Simulation summary

HSE06+D3(BJ) predicts that Hf2Ta2Te3SSe4 (Cm) has an electronic DOS in a window of about ±0.4 eV centered on the Fermi energy of 0.311 states/eV per atom.